delta-Al3Ni2, Mn replacing Al (Mn_Al) (6-fold site), substituted fraction x = 1/18 by PBEsol -> substitution energy E_sub 1.73 eV
orthorhombic RuRh5Al6 [#71], Ga replacing Al (Ga_Al) (next to 6 Rh and 2 Ru), substituted fraction x = 1/12 by HSE06 -> density of states N(E) averaged over approximately EF ± 0.4 eV 0.116 states/eV per atom
orthorhombic InGa2N2As [#44] by PET-OMat-S (machine-learned potential) -> softest optical mode frequency at q = 0 (negative if unstable) 82.00 cm⁻¹
cubic LiWF6 [#225], O replacing F (O_F), substituted fraction x = 1/24 by PBEsol -> density of states N(E) averaged over approximately EF ± 0.4 eV 0.824 states/eV per atom
monoclinic MgZn7SSe7 [#8], neutral S self-interstitial (S_i), 32-site supercell by HSE06 -> theoretical largest gap near EF 2.419 eV, theoretical energy of the lowest unoccupied state relative to the highest occupied state 2.419 eV
tetragonal Hf3Cu(110) surface [#123], 6.6 Å thick layer by HSE06 -> theoretical Eg 0.00 eV
InGa4Sb5 [Imm2] by HSE06 -> theoretical lowest direct bandgap 0.587 eV
tetragonal KNaMg2Bi2 [#99], neutral missing K atom (v_K), 24-atom supercell, referenced to the pure elements by AM05 (remark: doubtful: it includes the strain energy of another functional's geometry) -> formation energy E_f 1.61 eV
Ta2Mo2SSe7 [Pm], Bi substituting for Se (site 4 of 7), 1 in 14 by optB88-vdW (remark: doubtful: it includes the strain energy of another functional's geometry) -> substitution energy E_sub 2.18 eV
monoclinic TaMoSe3Te [#8] by LDA -> theoretical Eg 0.00 eV
monoclinic Cs2Cu2Cd2SeS3 [#8] by r²SCAN+rVV10 (remark: doubtful: the cell and its end members may not have kept one structure) -> excess enthalpy over a mechanical mixture of Cmme CsCuCdSe2 and Cmme CsCuCdS2 1.688 meV/atom
Cu8In [I4/mmm] by PET-MAD-S 1.6 (machine-learned potential) -> average volume per atom 12.5 Å³ per atom
monoclinic Rb5Cl4I(100) surface [#12], 20.5 Å thick layer by PBEsol -> ionization potential 4.34 eV
orthorhombic Ta2Nb3Ru [#65] by PBEsol -> average volume per atom 16.8 Å³ per atom
monoclinic HfZrS4 [#10] by LDA (remark: doubtful: it includes the strain energy of another functional's geometry) -> excess enthalpy over a mechanical mixture of R-3m HfS2 and R-3m ZrS2 0.831 meV/atom
Y6PdBi2 [P31m], neutral Bi interstitial, 27-atom cell, from the pure elements by PET-OMat-S (machine-learned potential) (remark: doubtful: a label or description may not fit the structure that was computed) -> formation energy E_f 0.35 eV